With HSE06 (relaxed in HSE06), we obtain for V_O in a-In-W-Zn-O (In:W:Zn = 3:1:2) (site mean) (remark: a learned potential made the glass; not checked against measurements; the RPA puts such levels lower in energy; single trapped electrons weren't searched, and may be lower in hybrids; some of its traps are shallow in r2SCAN, and may ionise in a larger cell; at some sites another trap is over 1 eV lower) a transition level below conduction band (+2/0) of 0.26 eV and a transition level below conduction band (+2/0, after any downhill hop at each charge) of 0.19 eV. Calculations on one N atom replacing one O atom in amorphous In-Ga-Zn oxide (In:Ga:Zn atomic ratio 2:3:1) (parent site O, CN = 4: Ga (1.98 Å), In (2.14, 2.20, 2.28 Å)) with HSE06 (relaxed in HSE06) (remark: a learned potential made the glass; not checked against measurements, and a related check on crystals missed; one site in one model) yield a transition level below conduction band (+1/0) of -0.37 eV, a transition level above valence band (+1/-1) of 2.00 eV and a transition level above valence band (+1/0) of 2.93 eV. Calculations on Sn on B's site beside O on N's site in free-standing monolayer h-BN with dielectric-dependent range-separated hybrid r²SCAN (remark: the conduction band edge is a weakly bound state; such values missed their lab check) yield a transition level below conduction band (+1/0) of 7.01 eV and a transition level below conduction band (0/-1) of 1.35 eV. Calculations on Cl on O's site in amorphous In-Ga oxide (In:Ga = 1:5) (at an O site originally bonded to Ga at 1.83 Å, Ga at 1.95 Å, Ga at 1.95 Å) with HSE06 (relaxed in HSE06) (remark: a learned potential made the glass; not checked against measurements; one site in one model; one of its charges may have a lower form; includes a lasting rearrangement of the glass) yield a transition level below conduction band (+1/-1) of -0.53 eV.